First-principles data

Na2SnBrI3 (I4mm), at 3 GPa by GW (G0W0@r²SCAN) -> theoretical energy band gap 1.07 eV
Cu2ZrSe2Te (Imm2) by HSE06 (remark: doubtful) -> conduction-band effective mass 1.12 m0